Calculations on Y2OS2 (space group P21/c) with Boltzmann equation in r2SCAN yield an off-diagonal fraction κ$_{OD}$/κ$_{L}$ at room temperature (BTE, r2SCAN) of 7.90 %, a lattice thermal conductivity anisotropy ratio κ$_{max}$/κ$_{min}$ at room temperature (BTE, r2SCAN) of 1.36, a lattice contribution to the thermal conductivity along the least conducting axis at room temperature, calculated by solving the BTE with the r²SCAN functional of 3.35 W/mK, an average frequency-normalised phonon broadening at room temperature at the r2SCAN level of 1.4 % and a direction-averaged lattice contribution to the thermal conductivity at room temperature from Boltzmann transport theory at the r2SCAN level of 3.94 W/mK.
With HSE06, we obtain for vacancy-ordered double perovskite cesium hexachlorotechnetate a computed minimum direct band gap of 3.35 eV.
Calculations on ScNiCu (space group Cmcm, no. 63) with G0W0@r2SCAN yield a G0W0 quasiparticle lifetime of electrons 2 eV above the Fermi level of 4.9 fs, a G₀W₀ IMFP for 2 eV electrons of 1.6 nm, a G₀W₀ IMFP for 5 eV electrons of 0.44 nm, an inelastic lifetime τ of 2 eV holes in the G0W0 approximation of 5.1 fs and an inelastic mean free path (IMFP) of 2 eV holes from G₀W₀ of 0.5 nm.
With r²SCAN, we obtain for Dy5As4S (space group I4/m) (remark: 4f moments left out) a magnetization M of 0.0 Bohr magnetons per atom.
Calculations on BaBi$_{2}$O$_{6}$ (space group P$\bar{3}$1m, no. 162) with r2SCAN, of the electrons alone, at long wavelengths yield a refraction index of 1.993 and an optical birefringence of 0.289.
Calculations on CsTlHg$_{2}$S$_{4}$ (space group I222, no. 23) with HSE06 yield a formation energy from the elements of -0.5 eV atom⁻¹.
With r2SCAN+U, we obtain for Li$_{4}$Mn$_{3}$Ti$_{5}$O$_{16}$ (space group Cm, no. 8) (remark: the magnetic order is undecided) a magnetization M of 0.2 Bohr magnetons per atom.
Calculations on Hf$_{4}$PdC$_{3}$ (space group R$\bar{3}$m, no. 166) with HSE06 yield a computed band gap of 0.0 eV.
With r²SCAN, we obtain for YHf$_{2}$Ru$_{3}$ (space group P4/mmm, no. 123) a mean atomic volume of 18 Å³ per atom.
With r2SCAN+rVV10, we obtain for a (110)-oriented surface of Rb$_{3}$AuSn$_{4}$ (space group Pmmn, no. 59) a surface energy of 0.3 J/m2.
With r²SCAN, we obtain for Ba3TiS5 (space group I4/mcm) a κ$_{lat}$ along the a axis at room temperature from the phonon Boltzmann equation in r2SCAN of 0.68 W/mK, a κ$_{ph}$(300 K) parallel to b from the Peierls–Boltzmann equation at the r²SCAN level of 0.68 W/mK, a phonon thermal conductivity along the c axis at room temperature from r2SCAN Boltzmann transport calculations of 0.64 W/mK, a phonon mean free path at 50% cumulative lattice thermal conductivity at room temperature (BTE, r2SCAN) of 4.2 nm, a r2SCAN-BTE orientationally averaged lattice thermal conductivity at room temperature in the isotopically pure limit of 0.67 W/mK and a 4-phonon to total scattering rate ratio for heat-carrying modes (phonon BTE, r2SCAN, 300 K) of 21.0 %.
Calculations on ruthenium monophosphide (space group Pnma, no. 62) with r²SCAN yield a shear modulus of 101 GPa and a tensile modulus of 260 GPa.